| formula | space group | case | theory | density of states within about 0.4 eV of the Fermi energy [states/eV per atom] |
|---|---|---|---|---|
| CuAuS2F2 | P2/c | 2 + 2 superlattice | DFT (LDA) | 0.360 |
| indium monosulfide | Fm-3m | - | DFT (LDA) | 0.445 |